compound & space group & theory & result \\
\hline
La4Mn2As5 & P-3m1 & r2SCAN+rVV10 & average Bader volume of La 22.9 Å³; average Bader volume of Mn 15.2 Å³; average Bader volume of As 32.9 Å³ \\
Sc5SeS4 & Immm & DFT (r2SCAN) & σ$_{abs}$/V for a small spherical nanoparticle in water at λ = 400–700 nm 54 μm²/μm³; σ$_{abs}$/V for a small spherical nanoparticle in water at λ = 700–1350 nm 4.4 μm²/μm³ \\
Rb2CuPS4 & Fddd & r2SCAN+rVV10 & energy above the hull (EAH) 68 meV/atom; cohesion energy 3.57 eV per atom; density ρ 3.11 g cm⁻³ \\
Hf$_{2}$Pd$_{2}$GaBi & I-42d, No. 122 & DFT (r2SCAN) & hole eff. mass (ab plane) 0.65 m₀; c-axis hole mass m$_{h}$,c 0.66 m₀ \\